## an extra Y atom in amorphous InGaZnO4, charge +3, mean over cells
PBEsol on r2SCAN geometries results
remark: not checked against measurements; a learned potential made the glass
activation barrier for moving 10 Å from the ground-state site: 3.36 eV